Computed values

Within PET-OMat-S (machine-learned potential), neutral v_N (site 1 of 4) in ScIn7N8 (scandium indium nitride) (C2/m) (32 atoms per supercell, pure elements as reference) is found to have a formation enthalpy of 1.6 eV.
Ge_Al (next to 1 N) in In6Al2N5P3 (P1) (1 of 4 replaced) was studied in MACE-MPA-0 (machine-learned potential), where its substitution energy E_sub equals 1.9 eV.
Within GGA-PBEsol, MgCdS2 (magnesium cadmium sulfide) (Cm) is found to have a Debye temperature from elastic constants of 262.1 K.
TiMnSb (titanium manganese antimonide) (Pnma) was studied in r²SCAN (remark: doubtful), where its volume equals 18 Å3/atom.
Cl_S (site 2 of 3) in TaSnS3Se (P3m1) (1 of 12 replaced) was studied in LDA (remark: doubtful: it includes the strain energy of another functional's geometry), where its substitution energy E_sub equals -0.1 eV.
Cs2Na2LiBr5 (cesium sodium lithium bromide) (C2/m) was studied in PET-OMat-S+D3(BJ) (machine-learned potential), where its ΔEf equals -1.9 eV atom⁻¹.
The (110) facet of Ag4CuZn5 intermetallic (P4/mmm) (4.2 Å thick film) was studied in r²SCAN, where its electron work function equals 4.4 eV.
Within GGA-PBEsol, neutral v_Ba (23-fold site) in Ba3MnGe2O8 (P-3m1) (calculated in a cell of 28 atoms) (remark: doubtful: the cell's symmetry or starting geometry may have kept it from a lower structure) is found to have a calculated maximum gap around the Fermi energy of 0.722 eV and a calculated gap between the highest occupied and lowest unoccupied levels of 0.000 eV.
Within HSE, a neutral O vacancy (next to 1 Pb and 1 Ti) in Ba3Ti2PbO9 (P-3m1) (30-atom cell, from the pure elements) is found to have a formation enthalpy of 1.6 eV.
Br_O in cubic antiperovskite Ba3SnO (1 of 8 replaced) was studied in HSE, where its M_tot per cell equals 3 μ_B and its maximum site-projected spin moment equals 0.167 μ_B.
Within GGA-PBEsol, the (010) surface of BaRu2Ge2 (Fddd) (13.1 Å film) is found to have a γ_surf of 1.6 J/m2.
Ru_Si in 1T-SiTe2 (P-3m1) (1 of 9 replaced) was studied in HSE, where its DOS within ~0.4 eV of EF equals 0.374 states/eV per atom.